Computed values

MACE-MPA-0 (machine-learned potential) predicts that a (110) slab of FeCoNi (P4/mmm, tetragonal) (6.9 Å slab) has a surface energy σ of 2.48 J/m2.
r²SCAN gives a (110) slab of Ag₃CuAl₂ (P4mm, tetragonal) (4.3 Å slab) (remark: doubtful) a N(E) within ~0.2 eV of E_F of 0.412 states/eV per atom.
LDA gives a Si atom occupying an Al lattice site (Si_Al) in A15 Mo₃Al (Pm3̄n, cubic) (substitution level 1/8) a N(E) within ~0.4 eV of E_F of 0.458 states/eV per atom.
vdW-DF2 gives a neutral vacancy on the O sublattice (V_O) in BaIrGaO₆ (P312, trigonal) (27-atom host supercell) a N(E) within ~0.4 eV of E_F of 0.509 states/eV per atom.
HSE12s gives Mg₆ZnGa (Fmmm, orthorhombic) a N(E) within ~0.4 eV of E_F of 0.356 states/eV per atom.
SOGGA gives the (100) surface of Ti6MoCu (I4/mmm) (10.7 Å film) a workfunction of 4.08 eV.
GGA-PBEsol predicts that a (100) slab of Ru₂CuAl₃ (P4/nmm, tetragonal) (10.6 Å slab) (remark: doubtful) has a N(E) within ~0.2 eV of E_F of 0.435 states/eV per atom.
r²SCAN+SOC predicts that a (101̄0) slab of Pd₆SiSb₂ (P6̄2m, hexagonal) (18.1 Å slab) (remark: doubtful: it includes the strain energy of another functional's geometry) has a surface energy σ of 0.84 J/m2.
r²SCAN+SOC predicts that Sc₂AgGa₂ (C2/m, monoclinic) has a computed band gap of 0.00 eV.
HISS gives a (100) slab of HfGeO₄ (P4̄2₁m, tetragonal) (9.2 Å slab) a computed band gap of 5.85 eV.
GGA-PBEsol predicts that a (010) slab of Cd₂OS (Cm, monoclinic) (3.9 Å slab) has an electron affinity χ of 4.19 eV.
r²SCAN gives a (110) slab of SrMnZrN₃ (P2₁/m, monoclinic) (9.0 Å slab) a magnetization M of 0.39 μ_B/atom.